Calculated properties

Compound	Space group	Case	Theory	Remark	Result
SiH3⁻ formation from Se(SiH3)Cl by gas-phase DEA with loss of neutral SeCl	-	-	B2GP-PLYP-D3(BJ)//ωB97X-D3(BJ)	not checked against measurements	thermochemical threshold energy at 0 K 1.74 eV
gaseous CoOCl	-	name: chlorooxocobalt	binary-encounter-Bethe (BEB) theory on Hartree-Fock orbitals with an ωB97M-V threshold	not checked against measurements; its ionization threshold is unsure; Hartree-Fock's electronic state may differ from DFT's	peak total electron-impact ionization cross section 7.10 Å²; electron energy at the peak of the ionization cross section 86 eV
TiN (100), bare	-	reaction [C4H9S]* + W(CO)6 → [C4H9S]W(CO)5* + CO at a full inhibitor layer of butanethiol (bound by BuSH → C4H9S* + ½ H2; 5.6 per nm²), 1.78 nm² supercell, gas pressure 10 Pa	transition-state theory on r²SCAN+rVV10	not checked against measurements; from a constrained structure, not a true saddle; its electronic state is in doubt; the final products' energy is unknown; the reference layer relaxed to a lower form; with estimated vibrations	log10 of the net rate per site in s⁻¹, ignoring competing reactions (150 °C) -58.4; log10 of the net rate per site in s⁻¹, ignoring competing reactions (250 °C) -47.6; log10 of the net rate per site in s⁻¹, ignoring competing reactions (350 °C) -40.3
SnCl(CO)⁺ + Cl + 2e⁻ channel in electron ionization of gaseous SnCl2(CO)	-	-	CCSD(T)//ωB97X-D3(BJ)	not checked against measurements	thermochemical threshold energy at 0 K 10.76 eV
w-AlN:Sc with Sc at 41.7% of cation sites	-	σ = 0, Al28Sc20N48 SQS (one configuration), homogeneous P reversal, wurtzite → h-BN-like → inverted wurtzite	HSE06 on r²SCAN+rVV10 geometries	not checked against measurements; probably an upper bound	switching barrier 43.9 meV per formula unit
gas-phase DEA channel CHF=CH + e⁻ → CHFC⁻ + H	-	parent molecule: 2-fluorovinyl radical	r²SCAN-D4//ωB97X-D3(BJ)	not checked against measurements	thermochemical threshold energy at 0 K 2.36 eV
NiCl2 on Ni-terminated delta-Ni2Si(100) (axes b < a < c)	-	-	r²SCAN+rVV10//rev-vdW-DF2	the same calculation in rev-vdW-DF2 missed its lab check	adsorption energy (negative if bound) -3.69 eV; formation energy (against Ni(s), HCl(g) and H2(g)) -2.62 eV
4H-SiC	P6_3mc	Ga_i diffusion, path: the lowest for long-range travel within one plane, charge +1	HSE06 hybrid DFT	a rival form or path lies close; not checked against measurements	lowest principal value of the saddle's elastic dipole less the ground state's orientation average (positive if it expands the crystal) -1.3 eV; middle principal value of the saddle's elastic dipole less the ground state's orientation average (positive if it expands the crystal) 1.7 eV; highest principal value of the saddle's elastic dipole less the ground state's orientation average (positive if it expands the crystal) 7.8 eV
adsorbed Ti(CH3NCH2)(N(CH3)2) on Al3Ti(110) with Al termination	-	-	r²SCAN+rVV10//rev-vdW-DF2	the same calculation in rev-vdW-DF2 missed its lab check; may include the slab's own magnetism; the program warned about an electronic state	formation energy (against Ti(s), CH4(g), NH3(g) and H2(g)) 1.82 eV
gas-phase ion-pair formation e⁻ + BCl2(OiPr) → BCl(OiPr)⁺ + Cl⁻ + e⁻	-	-	PBE0-D3(BJ)//ωB97X-D3(BJ)	not checked against measurements	thermochemical threshold energy at 0 K 7.91 eV
bare Mo(110) surface	-	C atom (in C2H5; bonded to 2 H and C, and to 3 Mo of the surface) of the adsorbed product of the step ZnEt2 → ZnEt* + Et*, surface coverage 0.89 nm⁻²	PBEsol ΔSCF on r²SCAN+rVV10 geometries	not checked against measurements; the product may have lower forms	core-level C 1s binding-energy shift (relative to C bonded to 3 H and C in gaseous ZnEt2, after adding the adsorbate-free surface's work function) -0.97 eV
isolated system of one neutral bromine atom and one neutral strontium atom	-	lowest-energy electronic state found	scalar-relativistic r²SCAN	-	highest occupied orbital energy (1.3 Å apart) -2.59 eV; highest occupied orbital energy (1.4 Å apart) -3.33 eV; highest occupied orbital energy (1.5 Å apart) -3.08 eV; highest occupied orbital energy (1.6 Å apart) -3.17 eV; highest occupied orbital energy (1.8 Å apart) -3.01 eV; highest occupied orbital energy (2 Å apart) -3.08 eV
clean Si(100)-p(2×2) buckled-dimer surface after addition of 5.1 Cl atoms per nm²	-	recoil ejection of SiCl from the surface, whole SiCl group kicked along the outward surface normal, 3 Si–Si bonds to the surface, group's Si atom 1.94 Å below the topmost atom, 1.18 nm² cell, 0 K	r²SCAN+rVV10 on r²SCAN geometries	the same calculation in r2SCAN missed its lab check on differences between elements' cohesive energies	frozen-atom removal energy (to take neutral SiCl far away with every atom frozen) 6.39 eV
c-BN	-	boron–nitrogen divacancy (V_B–V_N), charge -1, spin 1/2, about Cs symmetry, nucleus: N with 3 B at 1.47 to 1.49 Å, 2.74 Å from the atom with the most spin, mean of 2 alike	HSE06 hybrid DFT	-	net p spin on the atom (in its PAW sphere) 0.069 electrons
SO2 on am-HfO2 with a surface OH concentration of 6.7×10¹⁴ cm⁻²	-	0.84 intact molecules per nm²	r²SCAN+rVV10	distant slab atoms move, so it may depend on the cell's size; one small patch, and a learned potential made the glass	shortest bond from adsorbate O to surface Hf 2.20 Å; shortest bond from adsorbate S to surface O 1.68 Å; shortest hydrogen bond (O-H···O, from the surface's H to the acceptor) 1.76 Å; largest change in S-O bond length on adsorption 0.095 Å
reaction Ni(NH2)2(g) → Ni(NH2)(g) + NH2(g)	-	-	CCSD(T)//ωB97X-D3(BJ)	not checked against measurements; spin-contaminated	bond dissociation energy at 0 K 3.37 eV
α-cristobalite SiO2(101) at a single-silanol coverage of 4.9 groups/nm²	-	etch step (*O)2ZrF2 + HF(g) + H2O(g) → (*O)ZrF3···*OH + H2O(g) (HF adding across the Zr-O back bond, with H2O as the proton's relay; once the site has reacted with 1 HF; Zr in place of the reacting Si atom; the site also has a dative bond to *OH), cell area 1.63 nm²	RPBE//r²SCAN+rVV10	not checked against measurements; a lower adsorbed state, with the proton already passed, may exist	co-adsorption energy of both molecules before reaction (negative if bound) -0.85 eV
low-density a-InGaZnO4 model with ρ = 5.24 g·cm⁻³	-	O atom (neighbours Zn at 1.91 Å (which has 4 O), In at 2.06 Å (5 O), In at 2.10 Å (5 O); 2.82 Å from the defect) at interstitial H (charge -1; as H on metal; nearest metals Zn at 1.6 Å, In at 2.0 Å, Ga at 2.9 Å, Ga at 3.1 Å and In at 3.3 Å)	LAK on r²SCAN geometries	such values missed their lab check; a learned potential made the glass; usually not the lowest form at this charge; the sign means little, as η is near 1	quadrupole coupling C_Q of ¹⁷O 2.08 MHz; field-gradient asymmetry η 0.96
rhombohedral MoS2	-	ruthenium at an interstitial site (Ru_i)	DD-RSH-CAM	a lower state may be missing; a charge may not be stable; this method missed its lab check	lowest stable charge -2 e
wurtzite Al0.67Sc0.33N with Be on 8.33% of the cation sites and O on 8.33% of the anion sites	-	stress-free, one quasi-random Al28Sc16Be4N44O4 cell	r²SCAN+rVV10	-	mean Born effective charge of N (perpendicular to c) -2.72 e; mean Born effective charge of N (along c) -2.91 e; mean Born effective charge of O (perpendicular to c) -2.31 e; mean Born effective charge of O (along c) -2.46 e
GeI⁺ + Br + 2e⁻ channel in electron ionization of gaseous GeBrI	-	-	ωB97M-V//ωB97X-D3(BJ)	not checked against measurements	thermochemical threshold energy at 0 K 10.47 eV
beta-ZrF4 (-111)	-	reaction Zr(PMe3)2* + 4 F* → Zr vacancy + ZrF4(PMe3)2(g) at a top Zr atom (originally bonded to 6 F), 1.80 nm² supercell	HSE06-D3(BJ)//r²SCAN+rVV10	not checked against measurements; a state may be metastable	desorption energy of the etch product 2.71 eV
Cu2O(100) slab with 5.6 bridge-bonded OH per nm² (native Cu oxide model)	-	reaction O-H* + AlMe2(OiPr) → O-AlMe(OiPr)* + CH4 (AlMe2(OiPr) = isopropoxodimethylaluminium), surface cell area 1.43 nm²	r²SCAN+rVV10	-	length of the new Al-O bond in the product 1.72 Å
the gas-phase reaction SiH3(NsBu2) → SiH2 + HNsBu2	-	-	r²SCAN-D4//PBE0-D3(BJ)	not checked against measurements; the saddle lies below the separated products	activation enthalpy at 298 K (one step) 253.2 kJ/mol